First-principles data

## γ-Ca2SiO4 in Pnma
DFT-r2SCAN results
hole eff. mass (directional harmonic avg.): 3.393 m0

## ScAlN2 in C2/m, on the lattice of InAlN2
DFT-PBEsol results
hole eff. mass (directional harmonic avg.): 0.433 m0

## GaSeS in Pmna
r2SCAN+D3(BJ) results
hole eff. mass (directional harmonic avg.): 0.649 m0

## trigonal GeP2O6F2 in P-3
r2SCAN+D3(BJ) results
remark: doubtful
hole eff. mass (directional harmonic avg.): 3.016 m0

## cubic krypton in Im-3m
HSE06+D3 results
remark: doubtful
hole eff. mass (directional harmonic avg.): 2.970 m0

## β-Ga2Se3 in Cc, +2% uniaxial strain along [001], other dimensions held
DFT-PBEsol results
hole eff. mass (directional harmonic avg.): 0.295 m0
ΔE vs. the undeformed cell: 2.167 meV atom⁻¹
uniaxial stress (tension positive): 1.602 GPa

## tetragonal Pb3MgS4 in P4/mmm
optB86b-vdW results
hole eff. mass (directional harmonic avg.): 0.133 m0

## orthorhombic Ca2CdTe3 in Immm, on the lattice of Ca2MgTe3
mTASK results
hole eff. mass (directional harmonic avg.): 0.435 m0

## orthorhombic Mg2SeS in Pmc21
AM05 results
remark: doubtful
hole eff. mass (directional harmonic avg.): 0.684 m0

## orthorhombic Sr3SiO in Pnma, +2.25% shear strain between [010] and [001]
DFT-PBEsol results
remark: doubtful: the gap is so narrow that the bands may be inverted
hole eff. mass (directional harmonic avg.): 0.169 m0

## rhombohedral thallium hexafluoroantimonate in R-3
DFT-r2SCAN results
hole eff. mass (directional harmonic avg.): 3.633 m0
G_VRH: 9.78 GPa
Young's modulus E in the Hill approximation: 25.52 GPa
C11: 43.85 GPa
C12: 15.14 GPa

## orthorhombic Sr4SiGeO8 in Cmmm
MS0 results
remark: doubtful
hole eff. mass (directional harmonic avg.): 1.470 m0

## monoclinic vanadium pentoxide in C2/c, on the lattice of Ta2O5
WC results
hole eff. mass (directional harmonic avg.): 2.036 m0

## triclinic CuAg3Hg2Si2S8 in P1
DFT-r2SCAN results
hole eff. mass (directional harmonic avg.): 0.691 m0

## orthorhombic PbCu2SiTe4 in I222
TASK results
hole eff. mass (directional harmonic avg.): 0.649 m0

## C4H4FN3O in P21/c, at 6 GPa
r2SCAN+D3(BJ) results
hole eff. mass (directional harmonic avg.): 4.148 m0